Computed values

Within DFT-r2SCAN, a Si dopant on an Al site (SiAl) in Al₂CuIr (space group #47) (doped with 25% silicon and biaxially strained by -3% in the (100) plane) is found to have an average DOS within approximately ±0.4 eV of the Fermi level of 0.343 states/eV per atom. A neutral N vacancy (VN) (site 2 of 2) in CN₄Zr₅ (space group #166) (30-atom host supercell) was studied in DFT-PBEsol, where its average DOS within approximately ±0.4 eV of the Fermi level equals 0.306 states/eV per atom. Within DFT (LDA), ordered Rb₀.₅K₀.₅Ba₃ (space group #187) is found to have an average DOS within approximately ±0.4 eV of the Fermi level of 1.549 states/eV per atom and a KBa₃–RbBa₃ mixing energy (P63/mmc endmembers as reference) of 0.179 meV per atom. Al₄CuRu (space group #123) was studied in optB88-vdW, where its average DOS within approximately ±0.4 eV of the Fermi level equals 0.371 states/eV per atom. Sr3MgIrO6 (space group R-3c) was studied in DFT (LDA) (remark: doubtful), where its average DOS within approximately ±0.4 eV of the Fermi level equals 0.367 states/eV per atom and its degree of spin polarisation around EF equals -31.35 %. Within LAK, C₂TaZr (space group #123) is found to have an average DOS within approximately ±0.4 eV of the Fermi level of 0.222 states/eV per atom. Li at a substitutional site (LiCu) in Cu (copper) (1 of 27 replaced) was studied in DFT-PBE (remark: doubtful: the k-mesh, or the interpolation on it, may be too coarse), where its average DOS within approximately ±0.4 eV of the Fermi level equals 0.299 states/eV per atom. Within DFT-PBEsol, a Fe dopant on a Ru site (FeRu) in Al₃NiRu₂ (space group #65) (doped with 12.5% iron) (remark: doubtful) is found to have an average DOS within approximately ±0.4 eV of the Fermi level of 0.365 states/eV per atom. A Zr dopant on a Nb site (ZrNb) in A15 niobium-tin (space group #223) (doped with 16.7% zirconium) was studied in WC (remark: doubtful: the average over energy may be far from the value at the Fermi level itself, and can even change the other way), where its average DOS within approximately ±0.4 eV of the Fermi level equals 1.244 states/eV per atom. Within DFT-PBE, Al₂BeNi₃ (space group #164) is found to have an average DOS within approximately ±0.4 eV of the Fermi level of 0.497 states/eV per atom, a G_VRH of 58.55 GPa, an E_VRH of 156.8 GPa, a highest phonon frequency at q = 0 for the cell used in the calculation of 361.1 1/cm, a direction-averaged ωp of 7.085 eV and an in-plane Drude plasma frequency of 7.071 eV. Within DFT-PBE, AgO (silver(II) oxide) (space group #131) is found to have an average DOS within approximately ±0.4 eV of the Fermi level of 0.500 states/eV per atom. A Ge dopant on a Si site (GeSi) (site 1 of 2) in Ni₁₆Si₇Ta₆ G phase (1 of 7 replaced) was studied in DFT-PBEsol, where its average DOS within approximately ±0.4 eV of the Fermi level equals 0.643 states/eV per atom. Within rVV10, an As dopant on a Ge site (AsGe) in ordered Si₀.₅Ge₀.₁₂₅Sn₀.₃₇₅ (space group #8) (1 of 4 replaced) is found to have an average DOS within approximately ±0.4 eV of the Fermi level of 0.137 states/eV per atom. A neutral H interstitial in NbSiC2 (space group P63mc) (32-atom cell) was studied in DFT-r2SCAN (remark: doubtful: the average over energy may be far from the value at the Fermi level itself, and can even change the other way), where its average DOS within approximately ±0.4 eV of the Fermi level equals 0.371 states/eV per atom. Hf3ZrN4 (space group Pm-3m) was studied in DFT-PBEsol, where its average DOS within approximately ±0.4 eV of the Fermi level equals 0.305 states/eV per atom, its highest phonon frequency at q = 0 for the cell used in the calculation equals 528.2 1/cm and its HfN–ZrN mixing energy (Fm3̄m endmembers as reference) equals 0.359 meV per atom. LiAg2 (space group P-3m1) was studied in revTPSS, where its average DOS within approximately ±0.4 eV of the Fermi level equals 0.277 states/eV per atom.